First-principles data

amorphous form of Ga2O3, O atom (of a hydroxyl; neighbours Ga at 1.87 Å (which has 4 O), Ga at 1.95 Å (5 O); H at 1.002 Å; 1.0 Å from the defect) at interstitial H (charge +1; as a hydroxyl; nearest metals Ga at 2.4 Å, Ga at 2.4 Å, Ga at 2.7 Å, Ga at 2.7 Å and Ga at 2.7 Å), 1 eV broadening, energy scale calibrated to ZnO's measured peak by r2SCAN with half a core hole (remark: not checked against measurements; a learned potential made the glass) → peak cross-section of the O K-edge absorption (1st of 2 peaks) 0.89 Mb, peak cross-section of the O K-edge absorption (2nd of 2 peaks) 1.61 Mb
InGaZnO4 (amorphous, quench rate = 270 K/ps), O atom (bonded to 1 In, 1 Ga and 1 Zn; 2.57 Å from the defect) at an O vacancy holding one H (charge -1; as H on metal; the missing O was bonded to 2 In and 2 Zn; nearest metals Zn at 1.7 Å, Zn at 1.9 Å, In at 2.7 Å, In at 2.7 Å and Ga at 3.2 Å) by r²SCAN (remark: not checked against measurements; a learned potential made the glass; metals trap two of the electrons, and in HSE06 such forms are almost never as stable as charge +1; includes a lasting rearrangement of the glass; without the cell's charged background, about 0.2 eV higher per unit of positive charge; with the core hole its sign may differ) → initial-state O 1s binding-energy shift (relative to its element's mean in the defect-free film) 0.01 eV, initial-state O 1s binding-energy shift (relative to the same atom without the defect) 0.18 eV
thermal ALD of Mo on Mo(321) from Mo(C6H6)2, then O3, then H2, doses: 10 Pa for 2 s then 100 Pa for 10 s then 100 Pa for 10 s, with 5 s purges by a mean-field microkinetic model on r2SCAN+rVV10//rev-vdW-DF2 (worse than guessing on published processes) (remark: this model missed its lab check; every site acts as a step edge in the model; the precursor already loosens a ligand as it lands; the model has no sink for the precursor's carbon, so any that stays limits growth; saturation is unsure, as dense layers rebuild the surface; no growth of Mo, with solid MoO2 favoured; that may be false, as this functional puts deposition too far uphill; the lack of growth may be false, as a ligand can't leave in the model) → net Mo growth per cycle (100 °C) 0.00 atoms/nm², net Mo growth per cycle (200 °C) 0.00 atoms/nm², net Mo growth per cycle (300 °C) 0.00 atoms/nm²
cubic IrAl in Pm-3m, freestanding [111]-oriented nanowire, 0.57 nm in diameter,, 10 atoms per repeat, as Al5Ir5 by RPBE on rescaled r2SCAN geometries (remark: this method missed its lab check on elements' work functions; counted from a Fermi level inside its gap) → work function 4.62 eV
surface reaction CH3CC(O)CHC_ads → CH3C_ads + CCHCO_ads over Ru(0001) by optB88-vdW//rev-vdW-DF2 (remark: not checked against measurements) → reaction energy (each species adsorbed separately) -0.77 eV
a-In–Ga–Zn–O with cation ratio In:Ga:Zn = 1:2:1, O atom (bonded to 1 In and 2 Ga at 1.86 to 2.20 Å), defect-free, quenched sample 2 by HSE06 on r2SCAN geometries (remark: such values missed their lab check; a learned potential made the glass) → quadrupole coupling C_Q of ¹⁷O 6.05 MHz
orthorhombic La3Tl5 in Cmcm, r2SCAN structure, axes b < a < c by PBEsol + Boltzmann transport with a constant mean free path (remark: not checked against measurements) → transverse orbital magnetoresistance Δρ/ρ (averaged over three axes, with field times mean free path at 100 T nm) 4.7 %, transverse orbital magnetoresistance Δρ/ρ (averaged over three axes, with field times mean free path at 1000 T nm) 91 %, longitudinal orbital magnetoresistance Δρ/ρ (averaged over three axes, with field times mean free path at 100 T nm) 2.0 %, longitudinal orbital magnetoresistance Δρ/ρ (averaged over three axes, with field times mean free path at 1000 T nm) 25 %
gaseous ZnEt(CF3), name: ethyl(trifluoromethyl)zinc by binary-encounter-Bethe (BEB) theory on Hartree-Fock orbitals with an ωB97M-V threshold (remark: not checked against measurements) → total electron-impact ionization cross section at 10 eV 0.00843 Å², total electron-impact ionization cross section at 12 eV 0.261 Å², total electron-impact ionization cross section at 15 eV 0.894 Å², total electron-impact ionization cross section at 20 eV 2.74 Å², total electron-impact ionization cross section at 30 eV 6.43 Å², total electron-impact ionization cross section at 50 eV 10.2 Å²
(001) germanium with a nitrided GeO2 dielectric, O atom (bonded to 2 Ge at 1.75 to 1.76 Å with an angle of 120°; 5.0 Å into the amorphous GeO2 from the interface) in a stack by HSE (remark: one small model of the interface) → intrinsic-atomic-orbital (IAO) charge of O (ground state) -0.84 e
amorphous ternary oxide containing indium and zinc in a mole ratio of 1 to 5, interstitial H (charge 0; as H on metal; nearest metals Zn at 1.7 Å, Zn at 1.7 Å, Zn at 2.6 Å, Zn at 2.8 Å and Zn at 2.9 Å) by r²SCAN (remark: not checked against measurements; a learned potential made the glass; this form is never the stable one in HSE06) → standard deviation of the whole ESR pattern from In, Ga and H hyperfine splittings 12.6 mT, standard deviation of the whole ESR pattern from In, Ga and H hyperfine splittings (without the nucleus that adds most) 3.8 mT, participation ratio of the spin (as a share of a cell of about 150 atoms) 0.063
gaseous [Sr(Me-amd)2]2, Me-amd: N,N'-dimethylacetamidinato by PBE0-D3(BJ) → dipole moment 0.07 D, HOMO energy -4.94 eV, theoretical HOMO-LUMO gap 4.44 eV, zero-point energy 1370.0 kJ/mol, standard entropy at 298 K 974 J/(mol K), harmonic wavenumber of the strongest infrared band 1590 cm-1
HfRhSn in P-62c, r2SCAN structure by LAK + Boltzmann transport with a constant mean free path (remark: the same calculation in r2SCAN missed its lab check; so anisotropic that a polycrystal's value can lie far from the mean) → ordinary weak-field Hall coefficient at 295 K (negative if electron-like) (field along a) -3.63 ×10⁻¹⁰ m³/C, ordinary weak-field Hall coefficient at 295 K (negative if electron-like) (field along c) -32.5 ×10⁻¹⁰ m³/C, ordinary weak-field Hall coefficient at 295 K (negative if electron-like) (averaged over directions) -13.2 ×10⁻¹⁰ m³/C
gas-phase dissociative electron attachment e⁻ + GeCl4(NMe3) → GeCl3(NMe3) + Cl⁻ by B2GP-PLYP-D3(BJ)//ωB97X-D3(BJ) (remark: not checked against measurements) → thermochemical threshold energy at 0 K -0.27 eV
clean monoclinic ZrO2(-111) substrate after WCl5 adsorption, coverage 0.75 per nm², intact by rev-vdW-DF2//r2SCAN+rVV10 (remark: not checked against measurements; at best metastable, as a reacted form is lower in r2SCAN+rVV10) → adsorption energy (negative if bound) -3.15 eV
alpha-cristobalite SiO2 (101) surface, single silanol coverage 4.9 /nm², reaction O-SiMe2(NMe2)* + O3 → O-SiMe2(NMeCH2-OOOH)* (oxidant's insertion; following O-H* + SiMe2(NMe2)2 → O-SiMe2(NMe2)* + HNMe2; the grafted Si is bonded to one O of the surface), 1.63 nm² cell by r2SCAN+rVV10 (remark: not checked against measurements; a lower path may exist; one determinant describes ozone poorly) → transition-state energy (relative to the separated reactants) -0.31 eV, reverse barrier 1.79 eV
Si, Si–B defect pair (Si_i–B_Si), in its lowest form at each charge by HSE → change in formation energy at a hydrostatic volume change of -1.5% (charge +1, Fermi level at the valence band top) -31 meV, change in formation energy at a hydrostatic volume change of +1.5% (charge +1, Fermi level at the valence band top) 28 meV, change in formation energy at -2% biaxial strain in the (001) plane in the most favourable orientation (charge +1, Fermi level at the valence band top) 32 meV, change in formation energy at +2% biaxial strain in the (001) plane in the most favourable orientation (charge +1, Fermi level at the valence band top) 205 meV, change in formation energy at -1% strain under uniaxial stress along [110] in the most favourable orientation (charge +1, Fermi level at the valence band top) 50 meV, change in formation energy at +1% strain under uniaxial stress along [110] in the most favourable orientation (charge +1, Fermi level at the valence band top) 39 meV
gaseous IrO2(OH)2, name: dihydroxodioxoiridium by ωB97X-D3(BJ) → zero-point energy 0.949 eV, lowest harmonic wavenumber 111 cm-1, highest harmonic wavenumber 3847 cm-1
monoclinic Al8Mo3 in C2/m, vacant Mo site, cell with β = 101° by r2SCAN + transition-state theory with r2SCAN vibrations (remark: this method missed its lab check on diffusion in compounds; a lower path may exist; uses lower magnetic states in which it wasn't relaxed) → log10 of the defect's own diffusion coefficient in cm²/s at 300 °C (along c) -38.4
reaction Al(acac)(CH3)2* → Al(CH3)2* + acac* on Rh(111), acac: acetylacetonate by RPBE//rev-vdW-DF2 (remark: a bond is so stretched that an adsorbate may be little more than its pieces; the reactant is unbound in this method, so this means little) → activation barrier from the adsorbed reactant 0.84 eV
a-In–Ga–Zn–O with cation ratio In:Ga:Zn = 3:1:2, In atom (bonded to 6 O; 3.45 Å from the defect) at an O vacancy (charge +2; the missing O was bonded to 1 In, 1 Ga and 2 Zn; nearest metals Zn at 2.3 Å, In at 2.7 Å, Zn at 2.7 Å, Ga at 2.9 Å and Ga at 3.3 Å) by LAK on r2SCAN geometries (remark: such values missed their lab check, which had only other elements; a learned potential made the glass) → quadrupole coupling C_Q of ¹¹⁵In -220 MHz
gaseous CH3CHF, name: 1-fluoroethyl radical by ωB97M-V//ωB97X-D3(BJ) → C 2p share of the orbital emptied by vertical ionization 72 %, F 2p share of the orbital emptied by vertical ionization 12 %, H 1s share of the orbital emptied by vertical ionization 10 %, root-mean-square radius of the orbital emptied by vertical ionization 1.3 Å
Hf0.5Zr0.5O2 in the tetragonal P42/nmc structure with Y replacing 12.5% of the cations, charge-balanced by vacancies on 3.12% of the O sites, clamped to the polar phase's (111) plane at -2% biaxial strain, in its own lowest orientation, one quasi-random Hf14Zr14Y4O62 cell by GGA-PBEsol (remark: not checked against measurements) → shortest edge of the pseudocubic cell 5.079 Å, middle edge of the pseudocubic cell 5.106 Å, longest edge of the pseudocubic cell 5.120 Å
a-In–Ga–Zn–O with cation ratio In:Ga:Zn = 2:2:1, Ga atom (bonded to 4 O; 3.67 Å from the defect) at interstitial H (charge -1; as H on metal; nearest metals Zn at 1.8 Å, In at 1.8 Å, Ga at 2.5 Å, Ga at 3.1 Å and In at 3.2 Å) by r²SCAN (remark: not checked against measurements; a learned potential made the glass; usually not the lowest form at this charge; without the cell's charged background, about 0.2 eV higher per unit of positive charge; with the core hole its sign may differ) → initial-state Ga 1s binding-energy shift (relative to its element's mean in the defect-free film) 0.04 eV, initial-state Ga 1s binding-energy shift (relative to the same atom without the defect) -0.30 eV
the aqueous cleavage of the Si-O bond of Si(OH)3-OSi(OH)3 (a cluster model of SiO2) by water (helped by ethylenediamine), 3 further explicit waters, etchant at 1 mol/L, associative path by ωB97M-V/SMD//B3LYP-D4 (remark: this method missed its lab check) → Gibbs energy of the reactant complex relative to the separated reactants (25 °C) 1.3 kJ/mol, Gibbs energy of the first transition state relative to the separated reactants (Si-O forms and H transfer, 25 °C) 38.1 kJ/mol, Gibbs energy of the intermediate relative to the separated reactants (adduct, 25 °C) 28.5 kJ/mol, Gibbs energy of the second transition state relative to the separated reactants (Si-O breaks, 25 °C) 40.2 kJ/mol, Gibbs energy of the product complex relative to the separated reactants (25 °C) 0.7 kJ/mol